Calculations on rhombohedral KNbSe₃ (space group R3m, No. 160) with r2SCAN yield an atomic volume of 27.7 A^3/atom.
Calculations on tetragonal AgCu₂Ga (space group P4/mmm, No. 123) (+3% equibiaxial strain in (001)) with LDA yield a density of electronic states g(E) within roughly 0.2 eV on either side of the Fermi level of 0.286 states/eV per atom and a Fermi-surface average of vF of 10.47 10⁵ m/s.
With r2SCAN, we obtain for Ruddlesden-Popper O₄Sr₂Zr (space group I4/mmm, No. 139) (+2.4% equibiaxial strain in (001)) a strain perpendicular to the (001) plane of -1.421 %.
Calculations on Ti3CN2 (space group C2/m) (Immm order) with PET-OMAD-S (machine-learned potential) yield an atomic volume of 9.5 A^3/atom.